DFT results

1. tetragonal ZnPt2Fe (P4/mmm, No. 123), (102) facet, ZnPt2Fe-terminated, with ZnPt2Fe beneath: DFT-r2SCAN WF 5.00 eV
2. orthorhombic CoMn2Ge (Imm2, No. 44), (011) facet, terminated by half a layer of Mn, with Mn and Co beneath: DFT-r2SCAN WF 3.81 eV
3. tetragonal ordered Hf0.2Zr0.8Zn (P4/mmm, No. 123), (001) facet, Zr-terminated, with Zn, Zr, Zn and Hf beneath: DFT-r2SCAN WF 4.04 eV
4. cubic AlZr3 (Pm-3m, No. 221), (110) facet, terminated by 2 Zr, with ZrAl beneath: DFT-r2SCAN WF 3.42 eV